Crystal	System	Method	Mean Born effective charge of Hf [e]	Mean Born effective charge of Zr [e]	Mean Born effective charge of O [e]	Mean Born effective charge of C [e]
Hf0.5Zr0.5O2:C in the monoclinic P21/c phase, C on 1.56% of the anion sublattice, compensating V_O on 1.56% of sites	zero stress, one Hf16Zr16CO62 special quasirandom structure (SQS)	r²SCAN+rVV10	5.14	5.21	-2.62	-3.42